{"formula": "Sc5SbSe4", "sg": "Immm, #71", "xc": "DFT (r2SCAN)", "shear elastic modulus [GPa]": 44.4, "elastic modulus [GPa]": 113, "Poisson ratio": 0.27, "density ρ [g cm⁻³]": 5.14, "bulk modulus [GPa]": 82.9, "universal elastic anisotropy index": 1.6}
{"formula": "CsTbSiS4", "sg": "P212121, #19", "xc": "r2SCAN+rVV10", "shear elastic modulus [GPa]": 15.1, "elastic modulus [GPa]": 38.5, "Poisson ratio": 0.27, "density ρ [g cm⁻³]": 4.02, "bulk modulus [GPa]": 27.9, "universal elastic anisotropy index": 1.1, "measured": "CsTbSiS4 (orthorhombic): density = 3.966 g/cm³ (X-ray density)"}
{"formula": "YFeAl2", "sg": "Cmcm, #63", "xc": "DFT (r2SCAN)", "shear elastic modulus [GPa]": 51.5, "elastic modulus [GPa]": 129, "Poisson ratio": 0.25, "density ρ [g cm⁻³]": 4.47, "bulk modulus [GPa]": 84.5, "universal elastic anisotropy index": 0.78}
{"formula": "Y6AgGa5", "sg": "Cmmm", "xc": "DFT (r2SCAN)", "shear elastic modulus [GPa]": 36.7, "elastic modulus [GPa]": 93.9, "Poisson ratio": 0.28, "density ρ [g cm⁻³]": 5.97, "bulk modulus [GPa]": 71.2, "universal elastic anisotropy index": 1.1}
{"formula": "Mn3ZnC", "sg": "Pm-3m, #221", "xc": "DFT (r2SCAN)", "shear elastic modulus [GPa]": 92.5, "elastic modulus [GPa]": 221, "Poisson ratio": 0.19, "density ρ [g cm⁻³]": 6.43, "bulk modulus [GPa]": 120, "universal elastic anisotropy index": 0.09}
{"formula": "V3S4", "sg": "C2/m, #12", "xc": "DFT (r2SCAN)", "shear elastic modulus [GPa]": 64.3, "elastic modulus [GPa]": 154, "Poisson ratio": 0.20, "density ρ [g cm⁻³]": 4.01, "bulk modulus [GPa]": 83.3, "universal elastic anisotropy index": 0.24}
{"formula": "CaLaCuAu", "sg": "F-43m", "xc": "DFT (r2SCAN)", "shear elastic modulus [GPa]": 23.4, "elastic modulus [GPa]": 62.1, "Poisson ratio": 0.33, "density ρ [g cm⁻³]": 7.54, "bulk modulus [GPa]": 60.0, "universal elastic anisotropy index": 0.01}
{"formula": "Rh3Pd2", "sg": "R-3m", "xc": "DFT (r2SCAN)", "shear elastic modulus [GPa]": 98.9, "elastic modulus [GPa]": 261, "Poisson ratio": 0.32, "density ρ [g cm⁻³]": 12.2, "bulk modulus [GPa]": 237, "universal elastic anisotropy index": 0.65}